monoclinic zirconia (space group #14), V(Zr)–V(O) pair, charge -1, spin 1/2, on the O site with 3 Zr at a mean 2.09 Å, about C1 symmetry, nucleus: Zr with 7 O at 2.05 to 2.27 Å, 4.63 Å from the atom with the most spin by r²SCAN on HSE06 geometries (remark: this charge is never the stable one) → ⁹¹Zr quadrupole coupling constant CQ -24.0 MHz, local spin population from Voronoi analysis 0.002 electrons